Calculated properties

We ran r2SCAN on CuGeP2 (Pmc21) and found that its magnetization M is 0.0 μB per atom.
We ran r2SCAN on Ga<sub>2</sub>AlP<sub>3</sub> (I-4m2) and found that its B<sub>0</sub> is 89 GPa.
When Sc<sub>3</sub>SiCl<sub>3</sub> (I4<sub>1</sub>32) is calculated with r2SCAN, the spin polarization of the current (negative for minority spin) is 0.00 %, the smallest unscreened plasma frequency for any polarisation direction is 1.86 eV, the max. eigenvalue of the ω<sub>p</sub> tensor is 1.86 eV, the electron mean free path–resistivity product λρ_0 is 42.0 10⁻¹⁶ Ω m², the ρλ along the best axis is 42.0 10⁻¹⁶ Ω m² and the ρ<sub>0λ</sub> along the worst transport axis is 42.0 10⁻¹⁶ Ω m².
When the (11-22) surface of CoTe (P63/mmc) is calculated with r2SCAN, the γ<sub>surf</sub> is 0.6 J/m2.
When Zr11N12 (P-3m1) (spin-orbit: if heavy) is calculated with anisotropic Eliashberg theory in r²SCAN, the anisotropic Eliashberg T<sub>c</sub> (r2SCAN, with any spin-orbit correction) is 9.2 K.
We ran the Bethe-Salpeter equation for an X-ray absorption spectrum (on r²SCAN's bands) on SiNOF5 (P1) and found that its Bethe–Salpeter O 1s photoabsorption cross section at the lowest-energy peak is 8.11 Mb.
We ran r2SCAN on Co<sub>3</sub>Ga<sub>3</sub>O<sub>8</sub> (R-3m) and found that its shear modulus μ is 78 GPa and its modulus of elasticity is 208 GPa.
When CsCuO (Pnma) is calculated with HSE06, the 300 K lattice thermal conductivity (LTC) along a from the Peierls–Boltzmann equation using HSE06 is 0.49 W/m-K, the κ<sub>ph</sub>,b (300 K, HSE06 BTE) is 1.75 W/m-K, the HSE06 κ<sub>ph</sub>(300 K) along the crystallographic c axis from the Peierls–Boltzmann equation is 0.49 W/m-K, the phonon mean-free-path at a normalised accumulated thermal conductivity of 0.5 at 300 K (Peierls–Boltzmann equation, HSE06) is 2.7 nm, the mean phonon thermal conductivity κ<sub>ph</sub> at 300 K for isotopically pure material (Boltzmann transport, HSE06) is 0.97 W/m-K and the fractional four-phonon scattering rate Γ<sub>4</sub>/Γ<sub>tot</sub> of heat-carrying phonons at 300 K from the HSE06 Boltzmann transport equation (BTE) is 25.7 %.
We ran r²SCAN+U+rVV10 on Mg<sub>2</sub>TiCl<sub>6</sub> (Pnnm) and found that its E<sub>f</sub> is -2.0 eV atom⁻¹.
When CaSc2O4 (Pnma) is calculated with r2SCAN, the computed energy band gap is 4.0 eV.
We ran r²SCAN+rVV10 on AlVO<sub>2</sub>(OH)<sub>2</sub> (C2/m) (temperature: 300) (remark: without scattering by spins) and found that its largest eigenvalue of κ<sub>lat</sub> (r2SCAN, phonon BTE, T = 300 K) is 62.21 W/m-K, its mean κ<sub>lat</sub> at 300 K with no phonon–isotope scattering (r2SCAN phonon BTE) is 48.95 W/m-K, its lattice thermal conductivity along the a axis at 300 K from the Boltzmann transport equation with r2SCAN is 25.16 W/m-K, its lattice thermal conductivity along the b axis at 300 K (BTE, r2SCAN) is 60.59 W/m-K and its lattice thermal conductivity along [001] at 300 K obtained by solving the BTE with r2SCAN force constants is 62.18 W/m-K.
We ran r²SCAN, at 300 K with vibrations on ZrSnO<sub>4</sub> (Cmmm) and found that its equilibrium volume at 300 K (r2SCAN + phonons) is 12.60 Å³/atom.
When TiGeWO<sub>6</sub> (P1) is calculated with r²SCANh, the computed minimum direct band gap is 2.38 eV, the computed band gap including spin-orbit coupling is 2.30 eV, the mass density is 6.25 g/cm3 and the formation energy ΔE<sub>cp</sub> relative to the most competing phases is 57 meV per atom.
We ran r2SCAN on Cs<sub>5</sub>Co<sub>9</sub>ZnAs<sub>10</sub> (I-4) and found that its magnetization M is 0.0 μB per atom.
We ran HSE06 on Ba<sub>4</sub>Zr(PO<sub>4</sub>)<sub>4</sub> (R-3m) and found that its frequency of the highest optical mode at Γ calculated with the HSE06 hybrid functional, neglecting LO–TO splitting is 1188 1/cm, its maximum IR mode intensity calculated with HSE06 is 7282 km/mol per formula unit, its total IR intensity per unit volume (HSE06) is 56.75 km/mol per Å³, its HSE06 intensity of the strongest IR band as a share of the total IR intensity is 35 % and its strongest IR-active phonon frequency from the HSE06 hybrid functional is 939 1/cm.
We ran r²SCAN+rVV10 on Cs<sub>2</sub>HgCl<sub>4</sub> (P2<sub>1</sub>2<sub>1</sub>2) and found that its magnetization M is 0.0 μB per atom.
When 1T-SiTe<sub>2</sub> is calculated with r²SCAN+rVV10, the E<sub>f</sub> is 0.0 eV atom⁻¹.
When the (20-1) surface of Zr2CuGa3 (Cm) is calculated with r2SCAN, the γ<sub>surf</sub> is 1.6 J/m2.
When CrSi2-type TaGe<sub>2</sub>(0001) is calculated with r2SCAN, the γ<sub>surf</sub> is 1.9 J/m2.
When MgAl<sub>2</sub>SiP<sub>4</sub> (Pmn2<sub>1</sub>) is calculated with r²SCAN+rVV10, the shear modulus μ is 43 GPa and the modulus of elasticity is 110 GPa.
We ran TASK on MgSi<sub>4</sub>C<sub>4</sub> (R-3m) and found that its computed E<sub>g</sub>,dir^TASK − E<sub>g</sub>,fund^TASK is 2.01 eV.
We ran r2SCAN on YNb<sub>5</sub>C<sub>6</sub> (C2/m) and found that its magnetization M is 0.0 μB per atom.
When RbTe<sub>2</sub>O<sub>6</sub> (R-3m) is calculated with r2SCAN, the magnetization M is 0.0 μB per atom.
When Al3BS6 (Pc) is calculated with HSE06, the computed energy band gap is 3.6 eV.